First-principles data

Within HSE06 + SOC, holes in Mg2Ti3O8 (P63mc) is found to have a 600 K Seebeck coefficient when doped to 1e+18 carriers per cubic centimeter of 866 μV K⁻¹, a 600 K Seebeck coefficient when doped to 1e+19 carriers per cubic centimeter of 668 μV K⁻¹, a 600 K Seebeck coefficient when doped to 1e+20 carriers per cubic centimeter of 470 μV K⁻¹ and a 600 K Seebeck coefficient when doped to 1e+21 carriers per cubic centimeter of 271 μV K⁻¹.

Within HSE06 + SOC, CB electrons in BiWSbO₆ (C2) is found to have a 600 K Seebeck coefficient when doped to 1e+18 carriers per cubic centimeter of -600 μV K⁻¹, a 600 K Seebeck coefficient when doped to 1e+19 carriers per cubic centimeter of -402 μV K⁻¹, a 600 K Seebeck coefficient when doped to 1e+20 carriers per cubic centimeter of -206 μV K⁻¹ and a 600 K Seebeck coefficient when doped to 1e+21 carriers per cubic centimeter of -63 μV K⁻¹.

Within r²SCAN + SOC, electrons in SrCaZnN2 (I4mm) (remark: The undoped crystal's own electrons and holes change the coefficient by 10 μV/K or more up to 10¹⁸ per cm³ at 900 K, and the second set's often at heavier doping and lower temperature too. Those values hang on the gap, and on giving electrons and holes the same relaxation time. r2SCAN usually makes a gap too narrow. HSE06 gives these bands a gap of 1.68 eV) is found to have a 600 K Seebeck coefficient when doped to 1e+18 carriers per cubic centimeter of -748 μV K⁻¹, a 600 K Seebeck coefficient when doped to 1e+19 carriers per cubic centimeter of -550 μV K⁻¹, a 600 K Seebeck coefficient when doped to 1e+20 carriers per cubic centimeter of -354 μV K⁻¹ and a 600 K Seebeck coefficient when doped to 1e+21 carriers per cubic centimeter of -172 μV K⁻¹.

CB electrons in TlSmS₂ (R3̄m) was studied in HSE06, where its 600 K Seebeck coefficient when doped to 1e+18 carriers per cubic centimeter equals -725 μV K⁻¹, its 600 K Seebeck coefficient when doped to 1e+19 carriers per cubic centimeter equals -527 μV K⁻¹, its 600 K Seebeck coefficient when doped to 1e+20 carriers per cubic centimeter equals -330 μV K⁻¹ and its 600 K Seebeck coefficient when doped to 1e+21 carriers per cubic centimeter equals -146 μV K⁻¹.

Within r²SCAN + SOC, electrons in As2Se2S (C2/m) (remark: The undoped crystal's own electrons and holes change the coefficient by 10 μV/K or more up to 10¹⁸ per cm³ at 900 K, and the second set's often at heavier doping and lower temperature too. Those values hang on the gap, and on giving electrons and holes the same relaxation time. r2SCAN usually makes a gap too narrow. HSE06 gives these bands a gap of 1.08 eV) is found to have a 600 K Seebeck coefficient when doped to 1e+18 carriers per cubic centimeter of -526 μV K⁻¹, a 600 K Seebeck coefficient when doped to 1e+19 carriers per cubic centimeter of -331 μV K⁻¹, a 600 K Seebeck coefficient when doped to 1e+20 carriers per cubic centimeter of -157 μV K⁻¹ and a 600 K Seebeck coefficient when doped to 1e+21 carriers per cubic centimeter of -56 μV K⁻¹.

P-type conduction in SrZnSbF (P4/nmm) was studied in r²SCAN + SOC (remark: The undoped crystal's own electrons and holes change the coefficient by 10 μV/K or more up to 10¹⁹ per cm³ at 300 K, up to 10²⁰ at 600 K and up to 10²⁰ at 900 K, and the second set's often at heavier doping and lower temperature too. Those values, of which some even have their sign reversed, hang on the gap, and on giving electrons and holes the same relaxation time. r2SCAN usually makes a gap too narrow. HSE06 gives these bands a gap of 0.35 eV), where its 600 K Seebeck coefficient when doped to 1e+18 carriers per cubic centimeter equals -31 μV K⁻¹, its 600 K Seebeck coefficient when doped to 1e+19 carriers per cubic centimeter equals -14 μV K⁻¹, its 600 K Seebeck coefficient when doped to 1e+20 carriers per cubic centimeter equals 118 μV K⁻¹ and its 600 K Seebeck coefficient when doped to 1e+21 carriers per cubic centimeter equals 79 μV K⁻¹.

Within r²SCAN + SOC, CB electrons in Cu₂CdSnTe₄ (I4̄2m) (remark: The undoped crystal's own electrons and holes change the coefficient by 10 μV/K or more up to 10¹⁹ per cm³ at 300 K, up to 10¹⁹ at 600 K and up to 10²⁰ at 900 K, and the second set's often at heavier doping and lower temperature too. Those values hang on the gap, and on giving electrons and holes the same relaxation time. r2SCAN usually makes a gap too narrow. HSE06 gives these bands a gap of 0.51 eV) is found to have a 600 K Seebeck coefficient when doped to 1e+18 carriers per cubic centimeter of -67 μV K⁻¹, a 600 K Seebeck coefficient when doped to 1e+19 carriers per cubic centimeter of -112 μV K⁻¹, a 600 K Seebeck coefficient when doped to 1e+20 carriers per cubic centimeter of -104 μV K⁻¹ and a 600 K Seebeck coefficient when doped to 1e+21 carriers per cubic centimeter of -42 μV K⁻¹.

Within HSE06 + SOC, p-type conduction in CdZnGe₂As₄ (I4̄) is found to have a 600 K Seebeck coefficient when doped to 1e+18 carriers per cubic centimeter of 544 μV K⁻¹, a 600 K Seebeck coefficient when doped to 1e+19 carriers per cubic centimeter of 351 μV K⁻¹, a 600 K Seebeck coefficient when doped to 1e+20 carriers per cubic centimeter of 181 μV K⁻¹ and a 600 K Seebeck coefficient when doped to 1e+21 carriers per cubic centimeter of 77 μV K⁻¹.

Holes in Sb2TeS5 (Cmcm) was studied in r²SCAN + SOC (remark: The undoped crystal's own electrons and holes change the coefficient by 10 μV/K or more up to 10¹⁹ per cm³ at 600 K and up to 10²⁰ at 900 K, and the second set's often at heavier doping and lower temperature too. Those values, of which some even have their sign reversed, hang on the gap, and on giving electrons and holes the same relaxation time. r2SCAN usually makes a gap too narrow. HSE06 gives these bands a gap of 0.65 eV), where its 600 K Seebeck coefficient when doped to 1e+18 carriers per cubic centimeter equals -166 μV K⁻¹, its 600 K Seebeck coefficient when doped to 1e+19 carriers per cubic centimeter equals 351 μV K⁻¹, its 600 K Seebeck coefficient when doped to 1e+20 carriers per cubic centimeter equals 263 μV K⁻¹ and its 600 K Seebeck coefficient when doped to 1e+21 carriers per cubic centimeter equals 91 μV K⁻¹.

Within HSE06 + SOC, p-type conduction in Y(CN₂)F (P2₁/m) is found to have a 600 K Seebeck coefficient when doped to 1e+18 carriers per cubic centimeter of 661 μV K⁻¹, a 600 K Seebeck coefficient when doped to 1e+19 carriers per cubic centimeter of 463 μV K⁻¹, a 600 K Seebeck coefficient when doped to 1e+20 carriers per cubic centimeter of 271 μV K⁻¹ and a 600 K Seebeck coefficient when doped to 1e+21 carriers per cubic centimeter of 128 μV K⁻¹.

Within HSE06 + SOC, CB electrons in BiGeF₇ (P2₁) is found to have a 600 K Seebeck coefficient when doped to 1e+18 carriers per cubic centimeter of -633 μV K⁻¹, a 600 K Seebeck coefficient when doped to 1e+19 carriers per cubic centimeter of -436 μV K⁻¹, a 600 K Seebeck coefficient when doped to 1e+20 carriers per cubic centimeter of -248 μV K⁻¹ and a 600 K Seebeck coefficient when doped to 1e+21 carriers per cubic centimeter of -111 μV K⁻¹.

CB electrons in K₂Cu₂ThS₄ (C2/m) was studied in r²SCAN + SOC (remark: The undoped crystal's own electrons and holes change the coefficient by 10 μV/K or more up to 10¹⁸ per cm³ at 900 K, and the second set's often at heavier doping and lower temperature too. Those values hang on the gap, and on giving electrons and holes the same relaxation time. r2SCAN usually makes a gap too narrow. HSE06 gives these bands a gap of 1.95 eV), where its 600 K Seebeck coefficient when doped to 1e+18 carriers per cubic centimeter equals -626 μV K⁻¹, its 600 K Seebeck coefficient when doped to 1e+19 carriers per cubic centimeter equals -428 μV K⁻¹, its 600 K Seebeck coefficient when doped to 1e+20 carriers per cubic centimeter equals -232 μV K⁻¹ and its 600 K Seebeck coefficient when doped to 1e+21 carriers per cubic centimeter equals -57 μV K⁻¹.

P-type conduction in In₇GaP₈ (F4̄3m) was studied in r²SCAN + SOC (remark: The undoped crystal's own electrons and holes change the coefficient by 10 μV/K or more up to 10¹⁸ per cm³ at 900 K, and the second set's often at heavier doping and lower temperature too. Those values hang on the gap, and on giving electrons and holes the same relaxation time. r2SCAN usually makes a gap too narrow. HSE06 gives these bands a gap of 1.42 eV), where its 600 K Seebeck coefficient when doped to 1e+18 carriers per cubic centimeter equals 632 μV K⁻¹, its 600 K Seebeck coefficient when doped to 1e+19 carriers per cubic centimeter equals 434 μV K⁻¹, its 600 K Seebeck coefficient when doped to 1e+20 carriers per cubic centimeter equals 244 μV K⁻¹ and its 600 K Seebeck coefficient when doped to 1e+21 carriers per cubic centimeter equals 88 μV K⁻¹.

Within HSE06 + SOC, electrons in rock-salt LaN (Fm-3m) is found to have a 600 K Seebeck coefficient when doped to 1e+18 carriers per cubic centimeter of -525 μV K⁻¹, a 600 K Seebeck coefficient when doped to 1e+19 carriers per cubic centimeter of -344 μV K⁻¹, a 600 K Seebeck coefficient when doped to 1e+20 carriers per cubic centimeter of -162 μV K⁻¹ and a 600 K Seebeck coefficient when doped to 1e+21 carriers per cubic centimeter of -49 μV K⁻¹.

CB electrons in Ca₂Bi₂O₅ (P2₁/c) was studied in r²SCAN + SOC, where its 600 K Seebeck coefficient when doped to 1e+18 carriers per cubic centimeter equals -653 μV K⁻¹, its 600 K Seebeck coefficient when doped to 1e+19 carriers per cubic centimeter equals -455 μV K⁻¹, its 600 K Seebeck coefficient when doped to 1e+20 carriers per cubic centimeter equals -258 μV K⁻¹ and its 600 K Seebeck coefficient when doped to 1e+21 carriers per cubic centimeter equals -70 μV K⁻¹.

P-type conduction in CdH₁₀C₈O₁₂ (P1̄) was studied in r²SCAN + SOC, where its 600 K Seebeck coefficient when doped to 1e+18 carriers per cubic centimeter equals 739 μV K⁻¹, its 600 K Seebeck coefficient when doped to 1e+19 carriers per cubic centimeter equals 540 μV K⁻¹, its 600 K Seebeck coefficient when doped to 1e+20 carriers per cubic centimeter equals 342 μV K⁻¹ and its 600 K Seebeck coefficient when doped to 1e+21 carriers per cubic centimeter equals 138 μV K⁻¹.

P-type conduction in Ba₂MgUO₆ (Fm3̄m) was studied in HSE06 + SOC (remark: The holes are so heavy that they may hop rather than move in bands, which the calculation assumes), where its 600 K Seebeck coefficient when doped to 1e+18 carriers per cubic centimeter equals 842 μV K⁻¹, its 600 K Seebeck coefficient when doped to 1e+19 carriers per cubic centimeter equals 644 μV K⁻¹, its 600 K Seebeck coefficient when doped to 1e+20 carriers per cubic centimeter equals 445 μV K⁻¹ and its 600 K Seebeck coefficient when doped to 1e+21 carriers per cubic centimeter equals 243 μV K⁻¹.

CB electrons in Y₃BiO₆ (R3̄) was studied in HSE06 + SOC (remark: The electrons are so heavy that they may hop rather than move in bands, which the calculation assumes), where its 600 K Seebeck coefficient when doped to 1e+18 carriers per cubic centimeter equals -748 μV K⁻¹, its 600 K Seebeck coefficient when doped to 1e+19 carriers per cubic centimeter equals -549 μV K⁻¹, its 600 K Seebeck coefficient when doped to 1e+20 carriers per cubic centimeter equals -350 μV K⁻¹ and its 600 K Seebeck coefficient when doped to 1e+21 carriers per cubic centimeter equals -143 μV K⁻¹.

Within r²SCAN + SOC, p-type conduction in pyrochlore Ca₂Sb₂O₇ (remark: The undoped crystal's own electrons and holes change the coefficient by 10 μV/K or more up to 10¹⁹ per cm³ at 600 K and up to 10²⁰ at 900 K, and the second set's often at heavier doping and lower temperature too. Those values, of which some even have their sign reversed, hang on the gap, and on giving electrons and holes the same relaxation time. r2SCAN usually makes a gap too narrow. HSE06 gives these bands a gap of 1.44 eV) is found to have a 600 K Seebeck coefficient when doped to 1e+18 carriers per cubic centimeter of -176 μV K⁻¹, a 600 K Seebeck coefficient when doped to 1e+19 carriers per cubic centimeter of 563 μV K⁻¹, a 600 K Seebeck coefficient when doped to 1e+20 carriers per cubic centimeter of 415 μV K⁻¹ and a 600 K Seebeck coefficient when doped to 1e+21 carriers per cubic centimeter of 219 μV K⁻¹.

P-type conduction in Ag₈Te₃Se (P1) was studied in r²SCAN + SOC (remark: The undoped crystal's own electrons and holes change the coefficient by 10 μV/K or more up to 10¹⁹ per cm³ at 600 K and up to 10²⁰ at 900 K, and the second set's often at heavier doping and lower temperature too. Those values, of which some even have their sign reversed, hang on the gap, and on giving electrons and holes the same relaxation time. r2SCAN usually makes a gap too narrow. HSE06 gives these bands a gap of 0.56 eV), where its 600 K Seebeck coefficient when doped to 1e+18 carriers per cubic centimeter equals -91 μV K⁻¹, its 600 K Seebeck coefficient when doped to 1e+19 carriers per cubic centimeter equals 304 μV K⁻¹, its 600 K Seebeck coefficient when doped to 1e+20 carriers per cubic centimeter equals 242 μV K⁻¹ and its 600 K Seebeck coefficient when doped to 1e+21 carriers per cubic centimeter equals 72 μV K⁻¹.

CB electrons in BaInTaO₅ (C2/c) was studied in r²SCAN + SOC, where its 600 K Seebeck coefficient when doped to 1e+18 carriers per cubic centimeter equals -493 μV K⁻¹, its 600 K Seebeck coefficient when doped to 1e+19 carriers per cubic centimeter equals -298 μV K⁻¹ and its 600 K Seebeck coefficient when doped to 1e+20 carriers per cubic centimeter equals -125 μV K⁻¹.

Within HSE06 + SOC, CB electrons in K₄CdBr₆ (R3̄c) is found to have a 600 K Seebeck coefficient when doped to 1e+18 carriers per cubic centimeter of -473 μV K⁻¹, a 600 K Seebeck coefficient when doped to 1e+19 carriers per cubic centimeter of -279 μV K⁻¹ and a 600 K Seebeck coefficient when doped to 1e+20 carriers per cubic centimeter of -110 μV K⁻¹.

Within HSE06 + SOC, CB electrons in CaMo₂O₇ (P2₁) (remark: The electrons are so heavy that they may hop rather than move in bands, which the calculation assumes) is found to have a 600 K Seebeck coefficient when doped to 1e+18 carriers per cubic centimeter of -792 μV K⁻¹, a 600 K Seebeck coefficient when doped to 1e+19 carriers per cubic centimeter of -593 μV K⁻¹, a 600 K Seebeck coefficient when doped to 1e+20 carriers per cubic centimeter of -395 μV K⁻¹ and a 600 K Seebeck coefficient when doped to 1e+21 carriers per cubic centimeter of -195 μV K⁻¹.

Within r²SCAN + SOC, CB electrons in RbAsF₆ (R3̄) is found to have a 600 K Seebeck coefficient when doped to 1e+18 carriers per cubic centimeter of -568 μV K⁻¹, a 600 K Seebeck coefficient when doped to 1e+19 carriers per cubic centimeter of -371 μV K⁻¹, a 600 K Seebeck coefficient when doped to 1e+20 carriers per cubic centimeter of -184 μV K⁻¹ and a 600 K Seebeck coefficient when doped to 1e+21 carriers per cubic centimeter of -54 μV K⁻¹.

Electrons in SmB3O6 (C2/c) was studied in HSE06, where its 600 K Seebeck coefficient when doped to 1e+18 carriers per cubic centimeter equals -768 μV K⁻¹, its 600 K Seebeck coefficient when doped to 1e+19 carriers per cubic centimeter equals -569 μV K⁻¹, its 600 K Seebeck coefficient when doped to 1e+20 carriers per cubic centimeter equals -371 μV K⁻¹ and its 600 K Seebeck coefficient when doped to 1e+21 carriers per cubic centimeter equals -172 μV K⁻¹.

P-type conduction in Nd₄Cu₂O₇ (C2/m) was studied in r²SCAN + SOC, where its 600 K Seebeck coefficient when doped to 1e+18 carriers per cubic centimeter equals 744 μV K⁻¹, its 600 K Seebeck coefficient when doped to 1e+19 carriers per cubic centimeter equals 546 μV K⁻¹, its 600 K Seebeck coefficient when doped to 1e+20 carriers per cubic centimeter equals 347 μV K⁻¹ and its 600 K Seebeck coefficient when doped to 1e+21 carriers per cubic centimeter equals 151 μV K⁻¹.

Within r²SCAN + SOC, CB electrons in usovite (Ba₂CaMgAl₂F₁₄) is found to have a 600 K Seebeck coefficient when doped to 1e+18 carriers per cubic centimeter of -500 μV K⁻¹, a 600 K Seebeck coefficient when doped to 1e+19 carriers per cubic centimeter of -304 μV K⁻¹ and a 600 K Seebeck coefficient when doped to 1e+20 carriers per cubic centimeter of -129 μV K⁻¹.

Within HSE06 + SOC, holes in Zr(AsO4)F (C2/m) (remark: The holes are so heavy that they may hop rather than move in bands, which the calculation assumes) is found to have a 600 K Seebeck coefficient when doped to 1e+18 carriers per cubic centimeter of 833 μV K⁻¹, a 600 K Seebeck coefficient when doped to 1e+19 carriers per cubic centimeter of 635 μV K⁻¹, a 600 K Seebeck coefficient when doped to 1e+20 carriers per cubic centimeter of 436 μV K⁻¹ and a 600 K Seebeck coefficient when doped to 1e+21 carriers per cubic centimeter of 238 μV K⁻¹.

P-type conduction in CoAsO₄ (I4₁md) was studied in r²SCAN+U + SOC, where its 600 K Seebeck coefficient when doped to 1e+18 carriers per cubic centimeter equals 834 μV K⁻¹, its 600 K Seebeck coefficient when doped to 1e+19 carriers per cubic centimeter equals 635 μV K⁻¹, its 600 K Seebeck coefficient when doped to 1e+20 carriers per cubic centimeter equals 438 μV K⁻¹ and its 600 K Seebeck coefficient when doped to 1e+21 carriers per cubic centimeter equals 248 μV K⁻¹.

P-type conduction in chalcopyrite-type ZnSiP₂ was studied in HSE06 + SOC, where its 600 K Seebeck coefficient when doped to 1e+18 carriers per cubic centimeter equals 625 μV K⁻¹, its 600 K Seebeck coefficient when doped to 1e+19 carriers per cubic centimeter equals 429 μV K⁻¹, its 600 K Seebeck coefficient when doped to 1e+20 carriers per cubic centimeter equals 247 μV K⁻¹ and its 600 K Seebeck coefficient when doped to 1e+21 carriers per cubic centimeter equals 101 μV K⁻¹.

CB electrons in Ag₂CdSiTe₃Se (Cm) was studied in HSE06 + SOC, where its 600 K Seebeck coefficient when doped to 1e+18 carriers per cubic centimeter equals -332 μV K⁻¹, its 600 K Seebeck coefficient when doped to 1e+19 carriers per cubic centimeter equals -162 μV K⁻¹ and its 600 K Seebeck coefficient when doped to 1e+20 carriers per cubic centimeter equals -87 μV K⁻¹.

P-type conduction in Ba₃MgPtO₆ (R3̄c) was studied in r²SCAN + SOC (remark: The holes are so heavy that they may hop rather than move in bands, which the calculation assumes), where its 600 K Seebeck coefficient when doped to 1e+18 carriers per cubic centimeter equals 773 μV K⁻¹, its 600 K Seebeck coefficient when doped to 1e+19 carriers per cubic centimeter equals 575 μV K⁻¹, its 600 K Seebeck coefficient when doped to 1e+20 carriers per cubic centimeter equals 376 μV K⁻¹ and its 600 K Seebeck coefficient when doped to 1e+21 carriers per cubic centimeter equals 174 μV K⁻¹.